Calculated properties

| Formula | System | Functional | Remark | Bader atomic charge q(O) in the electronic ground state [e] | Final-state Bader charge of O, including the core-hole charge [e] |
|---|---|---|---|---|---|
| bare monoclinic HfO2(-111) | surface O atom (bonded to 2 Hf, and to Si of the adsorbate; 0.1 Å above the adsorbate-free surface's top heavy atom) beside reacted SiI4 (split into I3Si (on Hf and O) and I (on Hf)), coverage 0.76 per nm² | r²SCAN on r²SCAN+rVV10 geometries | other products may be lower | -1.52 | -0.90 |